Computed values

CCSD(T)//ωB97X-D3(BJ) predicts that electron-impact ion-pair formation from gas-phase CH3CHFCH3 yielding CH3CHF⁺ and CH3⁻ (parent molecule: 2-fluoropropane) (remark: not checked against measurements) has a reaction threshold energy from thermochemistry at 0 K of 11.73 eV.

rev-vdW-DF2//r²SCAN+rVV10 predicts that tetrakis(tert-butoxo)hafnium adsorbed on a full inhibitor layer of bis(dimethylamino)dimethylsilane (bound by SiMe2(NMe2)2 + H* → SiC4H12N* + C2H7N; 2.1 per nm²), less one molecule per cell, on amorphous SiO2 with 4.1 OH per nm² (1.45 nm² cell) (remark: not checked against measurements; crowded by its periodic images; one patch of a glass that a learned potential made; the reference layer relaxed to a lower form; the slab has a lower form) has an adsorption energy for molecular (undissociated) adsorption, negative if favourable of -0.90 eV.

HSE06-D3(BJ)//r²SCAN+rVV10 with a ωB97M-V cluster correction predicts that the etch step (*Si)(*SiH)2SiH + CF3(g) → (*Si)(*SiH)2Si• + CHF3(g) (CF3• taking H) on Si(110) surface with each topmost Si atom bonded to one H atom (periodic slab with a lateral area of 1.25 nm²) (remark: not checked against measurements) has an adsorption energy ΔE_ads of the unreacted species (more negative = more strongly bound) of -0.14 eV, a net energy change from isolated reactants to isolated products of -1.27 eV, a ΔE_rxn from isolated reactants to adsorbed products (before desorption) of -1.41 eV and an energy required to desorb the volatile reaction product of 0.13 eV.

r²SCAN + one-dimensional multiphonon theory with HSE06 coupling gives substitutional technetium on the silicon site (Tc_Si) in zincblende SiGe (F-43m) (ordered alloy, total magnetic moment 1 μB for q = 0 and 0 μB for q = -1) (remark: from an extrapolated curve; other routes probably dominate; such values missed their lab check badly, and real capture can be far faster) a hole capture cross section by direct multiphonon emission at room temperature for the defect in charge state -1 of 2.3e-21 cm².

r²SCAN-D4//PBE0-D3(BJ) predicts that the gas-phase reaction [BMe2F]2 → 2 BMe2F (remark: not checked against measurements; the dimer is a loose pair) has a ΔH_diss at 298 K of 12.4 kJ mol⁻¹.

transition-state theory on r²SCAN+rVV10 gives MoCl5 adsorbed on amorphous WO3 with 4.1 OH per nm² (a model of tungsten's native oxide) (1.46 nm² cell) (remark: not checked against measurements; one patch of a glass that a learned potential made) an Arrhenius activation energy of molecular desorption at 250 °C of 1.33 eV, a log10(ν_des / s⁻¹) for desorption of the intact molecule at 250 °C of 18.2, a 150 °C rate constant for desorption as the intact molecule, as log10(k/s⁻¹) of 2.3, a 250 °C rate constant for desorption as the intact molecule, as log10(k/s⁻¹) of 5.4, a 350 °C rate constant for desorption as the intact molecule, as log10(k/s⁻¹) of 7.4 and a 450 °C rate constant for desorption as the intact molecule, as log10(k/s⁻¹) of 8.9.

HSE06 predicts that a Si atom (bonded to 2 O at 1.59 to 1.61 Å, 1 Cl at 2.10 Å and 1 Si at 2.38 Å; bonded to the added Cl; 0.6 Å into the Si from the interface) at a regular Si-Si bond with added H and Cl (charge 0; 1.0 Å into the Si from the interface) in a stack of SiO2/Si(001) stack (structure 2) (remark: one small model of the interface) has an IAO partial charge on Si in the ground state of 1.27 e.

r2SCAN predicts that V_O + 2 H near the amorphous SiO2/amorphous InGaZnO4 interface, model 2 (within non-crystalline SiO2, 5.7 Å from interface no. 1) (remark: one site in one model; not checked against measurements) has an E_bind(2 H) referenced to free atoms, positive for binding, q = 0 for both initial and final states of 5.47 eV and an E_b relative to 2 free H atoms (positive if bound), E_F at the CBM of a-InGaZnO4 of 5.47 eV.